Calculated properties

Crystal; Symmetry; Functional; E_form [eV per atom]
Hf₂MoMn₃; R3̄m; DFT (r2SCAN); -0.1
NaPuSiS₄; P1̄; DFT (r2SCAN); -1.5
YAgSe₂; P4̄2₁m; DFT (r2SCAN); -1.4
YNi₃Al₂; P6/mmm; DFT (r2SCAN); -0.6
Rb₂Se₂; P6̄2m; r2SCAN+rVV10; -1.1
LiPbNpCl6; P-31c; r2SCAN+U; -2.0
Y₂MnSi₂; C2/m; DFT (r2SCAN); -0.8
BiMn₂SnO₆; P1; r2SCAN+U; -1.8
Tl3Cu2NiBr9; P-3m1; r2SCAN+U+rVV10; -0.6
NaVH₃BP₂O₁₀; C2/c; r2SCAN+U; -2.2
BaAuGe₂; Cmcm; DFT (r2SCAN); -0.6
EuU₄N₅; R3̄m; DFT (r2SCAN); -1.5
Ti₄SnPN₂; P6̄m2; DFT (r2SCAN); -1.4
LaPt₄In₄; P6₃/mmc; DFT (r2SCAN); -0.8
LaY₂ScAs₄; P2/m; r2SCAN+rVV10; -1.7
(H₃O)SO₃F; Pnma; r2SCAN+rVV10; -1.4
LaNi₄B₄; P4₂/n; DFT (r2SCAN); -0.4
Hg2SeIBr; C2/m; r2SCAN+rVV10; -0.4
Ce3Pr2TbN6; C2/m; DFT (r2SCAN); -1.7
Eu₃Ag₂In₉; Immm; DFT (r2SCAN); -0.4
NaAlBr₄; Pnma; r2SCAN+rVV10; -1.5
Sn2BrCl3; C2/m; r2SCAN+rVV10; -1.1
Ca2Pt4SnGe3; P-4m2; DFT (r2SCAN); -0.8
LaAuS; R3̄m; r2SCAN+rVV10; -1.6